DFT results

Within r²SCAN+rVV10, NH3 adsorbed on a full inhibitor layer of acetic acid (bound by AcOH → C2H3O2* + ½ H2; 6.7 per nm²) on bare Cu(111) surface (cell footprint 1.48 nm²) (remark: includes a rearrangement of the surface) is found to have a shortest distance from the molecule's N to the surface's Cu of 2.02 Å, a shortest distance from the molecule's H to the surface's O of 1.94 Å and a net Bader charge of the adsorbed molecule of 0.16 e.